1T-PdSe2 in P-3m1, external pressure of 15 GPa by r2SCAN-L => near-Fermi-level density of states (DOS, window half-width ≈ 0.2 eV) 0.423 states/eV per atom, Fermi-surface average of vF 5.955 10⁵ m/s
intermetallic MgLaAg2Hg2 in P-3m1 by PET-MAD-S 1.6 (machine-learned potential) => V/N 22.9 Å³/atom
1T-HfSe2 in P-3m1, under uniaxial strain of -1.6% in the [11-20] direction by HSE06+D3(BJ) => lowest ω_opt(Γ) (< 0 if imaginary) 110.2 cm^-1
MnAl in P4/mmm, at 5 GPa by HSE06 hybrid DFT (remark: doubtful; without LO-TO splitting) => ω_max(Γ) 303 cm^-1